First-principles data

| compound | symmetry | case | method | remark | result |
|---|---|---|---|---|---|
| tetragonal CrTi2C2N | I4mm | - | DFT (PBEsol) | - | DOS within ~0.2 eV of E_F 0.546 states/eV per atom; spin polarisation in the vicinity of the Fermi level 25.11 %; maximum local spin moment 1.301 μB |
| VSe2 | P-3m1 | - | DFT (LDA) | - | DOS within ~0.2 eV of E_F 0.781 states/eV per atom; maximum local spin moment 0.005 μB; spin polarisation in the vicinity of the Fermi level 0.79 % |
| monoclinic Pd3PtGe2Si2 | Pm | sheared by +2.25% between the [010] and [001] axes | optB88-vdW | - | DOS within ~0.2 eV of E_F 0.263 states/eV per atom; strain energy E_s 1.636 meV atom⁻¹; tangential stress 1.438 GPa |
| rhombohedral TaInO2 | R-3m | pressurized to 5 GPa | DFT (PBEsol) | - | DOS within ~0.2 eV of E_F 0.364 states/eV per atom; average v_F 6.762 10⁵ m/s |
| orthorhombic In4Pd | Ccce | - | MS2 | - | DOS within ~0.2 eV of E_F 0.500 states/eV per atom |
| cubic TaRuLaNaO6 | F-43m | - | DFT (PBEsol) | doubtful | DOS within ~0.2 eV of E_F 0.394 states/eV per atom; spin polarisation in the vicinity of the Fermi level -25.29 %; maximum local spin moment 0.443 μB |
| theta-Ga2Cu | - | - | DFT (LDA) | - | DOS within ~0.2 eV of E_F 0.240 states/eV per atom; average v_F 11.51 10⁵ m/s |
| tetragonal GaCd4Ni5 | P4/m | lattice parameters set to Ni5Zn4Ga values | DFT (PBE) | - | DOS within ~0.2 eV of E_F 0.499 states/eV per atom |